{"compound": "pristine Ru(0001)", "system": "C atom (in C10H10ClHf; bonded to H, 2 C and Hf, and to Ru of the surface; one of 2 alike) of reacted HfCp2Cl2 (split into C10H10ClHf (on Ru) and Cl (on Ru)), θ = 0.99 nm⁻²", "method": "r2SCAN ΔSCF on r2SCAN+rVV10 geometries", "remark": "not checked against measurements; other products may be lower", "core-level C 1s binding-energy shift (relative to C bonded to H, 2 C and Hf in gaseous HfCp2Cl2, after adding the adsorbate-free surface's work function) [eV]": -0.88, "initial-state part of the C 1s shift (relative to C bonded to H, 2 C and Hf in gaseous HfCp2Cl2, after adding the adsorbate-free surface's work function) [eV]": 1.54, "final-state (screening) part of the C 1s shift (relative to C bonded to H, 2 C and Hf in gaseous HfCp2Cl2, after adding the adsorbate-free surface's work function) [eV]": -2.42}
{"compound": "OH-terminated α-cristobalite SiO2(101) bearing 4.9 single Si–OH groups per square nanometer", "system": "C atom (in CH4InO; bonded to 3 H and In) of the adsorbed product of the step O-InMe2* + H2O → O-InMe(OH)* + CH4 (earlier: InMe3 binds at O-H and loses Me as CH4), θ = 0.61 nm⁻²", "method": "PBEsol ΔSCF on r2SCAN+rVV10 geometries", "remark": "not checked against measurements; the product may have lower forms", "core-level C 1s binding-energy shift (relative to C bonded to 3 H and In in gaseous InMe3) [eV]": 0.78}
{"compound": "TiN(100) (clean surface)", "system": "C atom (bonded to 3 H and Al, and to Ti of the surface) of intact adsorbed AlMe2Cl, θ = 0.86 nm⁻²", "method": "PBEsol ΔSCF on r2SCAN+rVV10 geometries", "remark": "not checked against measurements", "core-level C 1s binding-energy shift (relative to C bonded to 3 H and Al in gaseous AlMe2Cl, after adding the adsorbate-free surface's work function) [eV]": -2.68}
{"compound": "bare Rh(111)", "system": "C atom (in C2H6Al; bonded to 3 H and Al, and to Rh of the surface) of reacted AlHMe2 (split into C2H6Al (on Rh) and H (on Rh)), coverage 1.01 per nm²", "method": "r2SCAN ΔSCF on r2SCAN+rVV10 geometries", "remark": "not checked against measurements; other products may be lower", "core-level C 1s binding-energy shift (relative to C bonded to 3 H and Al in gaseous AlHMe2, after adding the adsorbate-free surface's work function) [eV]": -1.07, "initial-state part of the C 1s shift (relative to C bonded to 3 H and Al in gaseous AlHMe2, after adding the adsorbate-free surface's work function) [eV]": 2.05, "final-state (screening) part of the C 1s shift (relative to C bonded to 3 H and Al in gaseous AlHMe2, after adding the adsorbate-free surface's work function) [eV]": -3.12}
{"compound": "pristine NiSi(010) in the Pnma setting with b as the smallest lattice parameter", "system": "C atom (bonded to F, and to 2 Si and Ni of the surface) of intact adsorbed CF, θ = 0.89 nm⁻²", "method": "r2SCAN ΔSCF on r2SCAN+rVV10 geometries", "remark": "not checked against measurements; the thin slab distorts; the surface is metastable, as it has a lower form; a bond of the surface opens", "core-level C 1s binding-energy shift (relative to C bonded to 4 H in gaseous CH4, after adding the adsorbate-free surface's work function) [eV]": -1.89, "initial-state part of the C 1s shift (relative to C bonded to 4 H in gaseous CH4, after adding the adsorbate-free surface's work function) [eV]": 3.14, "final-state (screening) part of the C 1s shift (relative to C bonded to 4 H in gaseous CH4, after adding the adsorbate-free surface's work function) [eV]": -5.03}
{"compound": "pristine W(110)", "system": "C atom (bonded to O and 2 C, and to 2 W of the surface) of intact adsorbed acetylacetone (enol), θ = 0.88 nm⁻²", "method": "PBEsol ΔSCF on r2SCAN+rVV10 geometries", "remark": "not checked against measurements", "core-level C 1s binding-energy shift (relative to C bonded to O and 2 C in gaseous Hacac, 1.31, 1.38 and 1.49 Å from its heavy neighbours, after adding the adsorbate-free surface's work function) [eV]": -1.54}
{"compound": "H:Si0.5Ge0.5(100)-(2×1) with both atoms of every dimer singly H-terminated", "system": "C atom (in C2H5; bonded to 2 H and C, and to Si of the surface) of reacted C2H4 (turned into C2H5 (with H from the slab, on Si)), θ = 0.82 nm⁻²", "method": "HSE06 ΔSCF on r2SCAN+rVV10 geometries", "remark": "not checked against measurements; one random arrangement of the alloy; other products may be lower", "core-level C 1s binding-energy shift (relative to C bonded to 2 H and C in gaseous C2H4) [eV]": -2.06}
{"compound": "(0001)-oriented α-Al2O3 with its surface hydroxylated to 15.3 bridging OH per nm²", "system": "C atom (in C2H6AlO3; bonded to 2 H, O and Al) of the adsorbed product of the step O-AlMe2* + O3 → O-AlMe(CH2-OOOH)* (earlier: AlMe3 monomer binds at O-H and loses Me as CH4), θ = 0.73 nm⁻²", "method": "PBEsol ΔSCF on r2SCAN+rVV10 geometries", "remark": "not checked against measurements; the product may have lower forms", "core-level C 1s binding-energy shift (relative to C bonded to 3 H and Al in gaseous AlMe3) [eV]": -0.61}
{"compound": "bare RuAl(110)", "system": "C atom (in CH3; bonded to 3 H, and to 2 Ru and Al of the surface) of reacted SiMe3(OMe) (split into C3H9OSi (on Al and Ru) and CH3 (on Al and Ru)), coverage 1.00 per nm²", "method": "PBEsol ΔSCF on r2SCAN+rVV10 geometries", "remark": "not checked against measurements; other products may be lower", "core-level C 1s binding-energy shift (relative to C bonded to 3 H and O in gaseous SiMe3(OMe), after adding the adsorbate-free surface's work function) [eV]": -3.00}
{"compound": "pristine Co(0001)", "system": "C atom (in C7H10Pt; bonded to 3 H and C) of reacted Pt(MeCp)Me3 (split into C7H10Pt (on Co) and 2 × CH3 (on Co)), θ = 1.19 nm⁻²", "method": "RPBE ΔSCF on r2SCAN+rVV10 geometries", "remark": "not checked against measurements; other products may be lower; the hole is probably overscreened in this small cell; a charge-transfer final state, so the main line may lie higher", "core-level C 1s binding-energy shift (relative to C bonded to 3 H and C in gaseous Pt(MeCp)Me3, after adding the adsorbate-free surface's work function) [eV]": -0.69}
{"compound": "hydroxyl-terminated wurtzite ZnO(0001) with bridging OH at a surface density of 5.6 nm⁻²", "system": "C atom (in C6H18N3Zr; bonded to 3 H and N; one of 6 alike) of the adsorbed product of the step O-H* + Zr(NMe2)4 → O-Zr(NMe2)3* + HNMe2, θ = 0.92 nm⁻²", "method": "PBEsol ΔSCF on r2SCAN+rVV10 geometries", "remark": "not checked against measurements; the slab has an unscreened polarization field; the product may have lower forms", "core-level C 1s binding-energy shift (relative to C bonded to 3 H and N in gaseous Zr(NMe2)4) [eV]": -2.35}
{"compound": "H/Si(100)-(2×1) (1 ML, one H per dimer atom)", "system": "C atom (in C5H13O2Si; bonded to 2 H, C and Si) of the adsorbed product of the step Si-H* + Si(nPr)(OMe)3 → Si-Si(nPr)(OMe)2* + MeOH, θ = 0.85 nm⁻²", "method": "PBEsol ΔSCF on r2SCAN+rVV10 geometries", "remark": "not checked against measurements; the product may have lower forms", "core-level C 1s binding-energy shift (relative to C bonded to 2 H, C and Si in gaseous Si(nPr)(OMe)3) [eV]": -0.99}
{"compound": "pristine Mo(110)", "system": "C atom (in CH3; bonded to 3 H, and to 3 Mo of the surface) of reacted HfCp2Me2 (split into C11H13Hf (on Mo) and CH3 (on Mo)), θ = 0.89 nm⁻²", "method": "r2SCAN ΔSCF on r2SCAN+rVV10 geometries", "remark": "not checked against measurements; other products may be lower", "core-level C 1s binding-energy shift (relative to C bonded to 3 H and Hf in gaseous HfCp2Me2, after adding the adsorbate-free surface's work function) [eV]": 0.50, "initial-state part of the C 1s shift (relative to C bonded to 3 H and Hf in gaseous HfCp2Me2, after adding the adsorbate-free surface's work function) [eV]": 3.16, "final-state (screening) part of the C 1s shift (relative to C bonded to 3 H and Hf in gaseous HfCp2Me2, after adding the adsorbate-free surface's work function) [eV]": -2.66}
{"compound": "β-Si3N4 (0001) surface without adsorbates", "system": "C atom (bonded to H and 2 C) of intact adsorbed aniline, θ = 0.67 nm⁻²", "method": "PBEsol ΔSCF on r2SCAN+rVV10 geometries", "remark": "not checked against measurements; the surface is metastable, as it has a lower form", "core-level C 1s binding-energy shift (relative to C bonded to H and 2 C in gaseous aniline, 1.39 and 1.40 Å from its heavy neighbours) [eV]": 0.67}
{"compound": "SiO2 on 4H-SiC(0001) and (000-1) (model 3)", "system": "C atom (bonded to 1 F at 1.43 Å and 3 Si at 1.89 Å; bonded to the added F; 0.8 Å into the 4H-SiC from the interface at the C face (000-1) of 4H-SiC) at a C dangling bond (backed by three Si) with added F (charge 0; at the interface at the C face (000-1) of 4H-SiC) in a stack", "method": "HSE06 ΔSCF", "remark": "atoms' shifts narrowly missed their lab check; one small model of the interface", "core-level C 1s binding-energy shift (relative to the same atom without the defect) [eV]": 1.81}
{"compound": "adsorbate-free CoSi2(111) cut to expose an intact Si-Co-Si sandwich layer", "system": "C atom (bonded to H, 2 C and Zr; one of 5 alike) of intact adsorbed ZrCp(NMe2)3, θ = 0.91 nm⁻²", "method": "r2SCAN ΔSCF on r2SCAN+rVV10 geometries", "remark": "not checked against measurements; the hole is probably overscreened in this small cell; a charge-transfer final state, so the main line may lie higher", "core-level C 1s binding-energy shift (relative to C bonded to H, 2 C and Zr in gaseous ZrCp(NMe2)3, after adding the adsorbate-free surface's work function) [eV]": 0.52, "final-state (screening) part of the C 1s shift (relative to C bonded to H, 2 C and Zr in gaseous ZrCp(NMe2)3, after adding the adsorbate-free surface's work function) [eV]": -1.61}
{"compound": "Al2O3 on 4H-SiC(0001)", "system": "C atom (bonded to 3 Si at 1.86 to 1.88 Å and 1 Al at 2.12 Å; 2.9 Å from the defect's centre; 0.8 Å into the 4H-SiC from the interface at the C face (000-1) of 4H-SiC) at a C dangling bond (backed by three Si) (charge -1; 0.9 Å into the 4H-SiC from the interface at the C face (000-1) of 4H-SiC) in a stack", "method": "PBEsol ΔSCF on HSE06 geometries", "remark": "atoms' shifts narrowly missed their lab check; one small model of the interface", "core-level C 1s binding-energy shift (relative to the same atom without the defect) [eV]": -0.76, "initial-state part of the C 1s shift (relative to the same atom without the defect) [eV]": -0.71, "final-state (screening) part of the C 1s shift (relative to the same atom without the defect) [eV]": -0.05}
{"compound": "clean amorphous InGaZnO4 surface", "system": "C atom (in CH3AlCl; bonded to 3 H and Al) of reacted AlMe2Cl (split into CH3AlCl (on O) and CH3 (on O)), θ = 0.86 nm⁻²", "method": "PBEsol ΔSCF on r2SCAN+rVV10 geometries", "remark": "not checked against measurements; one small patch, and a learned potential made the glass; other products may be lower", "core-level C 1s binding-energy shift (relative to C bonded to 3 H and Al in gaseous AlMe2Cl) [eV]": -0.59}
{"compound": "bare Cu(111)", "system": "C atom (in CH3Zn; bonded to 3 H and Zn) of reacted ZnMe2 (split into CH3Zn (on Cu) and CH3 (on Cu)), coverage 1.14 per nm²", "method": "r2SCAN ΔSCF on r2SCAN+rVV10 geometries", "remark": "not checked against measurements; other products may be lower; the hole is probably overscreened in this small cell", "core-level C 1s binding-energy shift (relative to C bonded to 3 H and Zn in gaseous ZnMe2, after adding the adsorbate-free surface's work function) [eV]": -1.61, "final-state (screening) part of the C 1s shift (relative to C bonded to 3 H and Zn in gaseous ZnMe2, after adding the adsorbate-free surface's work function) [eV]": -2.14}
{"compound": "hydroxylated monoclinic HfO2(-111), with 2.3 terminal OH and 2.3 bridging OH per nm²", "system": "C atom (bonded to H, N and 2 C; one of 2 alike) of intact adsorbed SiH3(NiPr2), coverage 0.76 per nm²", "method": "PBEsol ΔSCF on r2SCAN+rVV10 geometries", "remark": "not checked against measurements", "core-level C 1s binding-energy shift (relative to C bonded to H, N and 2 C in gaseous SiH3(NiPr2)) [eV]": -0.87}
{"compound": "adsorbate-free cubic-phase TaN(100) with structural distortion", "system": "C atom (bonded to 3 H and C) of intact adsorbed EtSH, θ = 0.65 nm⁻²", "method": "RPBE ΔSCF on r2SCAN+rVV10 geometries", "remark": "not checked against measurements; the thin slab distorts; the surface is metastable, as it has a lower form; the slab is probably too thin, so it may be 0.4 eV off; a charge-transfer final state, so the main line may lie higher", "core-level C 1s binding-energy shift (relative to C bonded to 3 H and C in gaseous EtSH, after adding the adsorbate-free surface's work function) [eV]": -1.16}
{"compound": "pristine Ir(111)", "system": "C atom (bonded to 3 H and N; one of 2 alike) of intact adsorbed SiMe3(NMe2), θ = 0.98 nm⁻²", "method": "PBEsol ΔSCF on r2SCAN+rVV10 geometries", "remark": "not checked against measurements", "core-level C 1s binding-energy shift (relative to C bonded to 3 H and N in gaseous SiMe3(NMe2), after adding the adsorbate-free surface's work function) [eV]": -0.47}
{"compound": "pristine Al(111)", "system": "C atom (bonded to 3 H and C) of intact adsorbed acetic acid, θ = 0.91 nm⁻²", "method": "RPBE ΔSCF on r2SCAN+rVV10 geometries", "remark": "not checked against measurements", "core-level C 1s binding-energy shift (relative to C bonded to 3 H and C in gaseous AcOH, after adding the adsorbate-free surface's work function) [eV]": -2.40}
{"compound": "zinc-blende AsGa", "space_group": "No. 216", "system": "carbon-hydrogen pair (C(As)–H(i)), charge 0, atom: C with 1 H at 1.11 Å and 3 Ga at 2.03 to 2.04 Å, part of the defect", "method": "HSE06 ΔSCF on r2SCAN geometries", "remark": "such values missed their lab check; one k-point can split like atoms by about 0.3 eV", "core-level C 1s binding-energy shift (relative to C on As's site at charge -1) [eV]": 0.30}